Calculated properties

According to PBE0, TaVSb₂O₁₀ in Cm (remark: doubtful: it includes the strain energy of another functional's geometry) has a mixing energy relative to TaSbO₅ and VSbO₅ in the Pm structure of -4.334 meV per atom.